| Compound | Space group | Functional | Result |
|---|---|---|---|
| Ba1 Ni1 Sb1 | P2₁3, cubic | r2SCAN+rVV10 | Bader volume averaged over Ba sites 28.3 Å^3; Bader volume averaged over Ni sites 19.6 Å^3; Bader volume averaged over Sb sites 33.2 Å^3 |
| Ca4 Ge3 Ni4 | Cmcm, orthorhombic | DFT (r2SCAN) | Bader volume averaged over Ca sites 14.5 Å^3; Bader volume averaged over Ni sites 18.5 Å^3; Bader volume averaged over Ge sites 26.4 Å^3 |
| Pu1 Rb3 Se8 Y3 | R-3m, rhombohedral | r2SCAN+rVV10 | Bader volume averaged over Rb sites 28.8 Å^3; Bader volume averaged over Y sites 15.3 Å^3; Bader volume averaged over Pu sites 20.1 Å^3; Bader volume averaged over Se sites 39.0 Å^3 |
| Sr5InGa5 | P-6m2 | DFT (r2SCAN) | Bader volume averaged over Sr sites 22.3 Å^3; Bader volume averaged over In sites 60.7 Å^3; Bader volume averaged over Ga sites 27.2 Å^3 |
| Cu2 Mn1 Si1 Te4 | I-42m, tetragonal | r2SCAN+rVV10 | Bader volume averaged over Cu sites 16.7 Å^3; Bader volume averaged over Mn sites 17.2 Å^3; Bader volume averaged over Si sites 17.1 Å^3; Bader volume averaged over Te sites 36.7 Å^3 |
| In6 Ir1 Sr1 | Pmma, orthorhombic | DFT (r2SCAN) | Bader volume averaged over Sr sites 21.2 Å^3; Bader volume averaged over Ir sites 23.7 Å^3; Bader volume averaged over In sites 25.6 Å^3 |
| Cu2 Ga4 La3 | Cm, monoclinic | DFT (r2SCAN) | Bader volume averaged over La sites 23.2 Å^3; Bader volume averaged over Cu sites 19.3 Å^3; Bader volume averaged over Ga sites 22.2 Å^3 |
| La2Cu3Ga5 | P-4m2 | DFT (r2SCAN) | Bader volume averaged over La sites 22.4 Å^3; Bader volume averaged over Cu sites 16.2 Å^3; Bader volume averaged over Ga sites 19.1 Å^3 |
| BAsO3 | P21/c | r2SCAN+rVV10 | Bader volume averaged over B sites 1.7 Å^3; Bader volume averaged over As sites 15.4 Å^3; Bader volume averaged over O sites 15.1 Å^3 |
| Co1 Ti4 Zr1 | C2/m, monoclinic | DFT (r2SCAN) | Bader volume averaged over Zr sites 17.5 Å^3; Bader volume averaged over Ti sites 15.4 Å^3; Bader volume averaged over Co sites 22.7 Å^3 |
| HfMn12 | C2 | DFT (r2SCAN) | Bader volume averaged over Hf sites 16.4 Å^3; Bader volume averaged over Mn sites 14.6 Å^3 |
| SbICl8 | P41 | r2SCAN+rVV10 | Bader volume averaged over Sb sites 12.4 Å^3; Bader volume averaged over I sites 26.2 Å^3; Bader volume averaged over Cl sites 30.2 Å^3 |
| Ca1 Fe2 O6 Sn1 | R3, rhombohedral | r2SCAN+U | Bader volume averaged over Ca sites 11.4 Å^3; Bader volume averaged over Fe sites 7.9 Å^3; Bader volume averaged over Sn sites 10.5 Å^3; Bader volume averaged over O sites 12.9 Å^3 |
| KMnF3 | Pnma | r2SCAN+U | Bader volume averaged over K sites 18.7 Å^3; Bader volume averaged over Mn sites 9.7 Å^3; Bader volume averaged over F sites 15.0 Å^3 |
| Cr1 Si1 Ti1 | P-62m, hexagonal | DFT (r2SCAN) | Bader volume averaged over Ti sites 10.2 Å^3; Bader volume averaged over Cr sites 12.8 Å^3; Bader volume averaged over Si sites 18.5 Å^3 |
| Hf10Ga3Sb3 | P-62m | DFT (r2SCAN) | Bader volume averaged over Hf sites 17.5 Å^3; Bader volume averaged over Ga sites 22.9 Å^3; Bader volume averaged over Sb sites 27.8 Å^3 |